{"formula": "Ba4Ru2SO7", "sg": "C2/m", "xc": "PET-MAD-S 1.6 (machine-learned potential)", "GH [GPa]": 39.18, "modulus of elasticity (Hill average) [GPa]": 103.1, "ν_VRH": 0.316, "longitudinal acoustic velocity (polycrystalline average) [km/s]": 4.742, "shear sound speed (polycrystalline) [km/s]": 2.462, "θD^el [K]": 322.7}
{"formula": "Fe3Ir5", "sg": "P2/m", "xc": "MACE-MPA-0 (machine-learned potential)", "GH [GPa]": 154.2, "modulus of elasticity (Hill average) [GPa]": 383.3, "ν_VRH": 0.243, "longitudinal acoustic velocity (polycrystalline average) [km/s]": 5.147, "shear sound speed (polycrystalline) [km/s]": 2.999, "θD^el [K]": 414.3}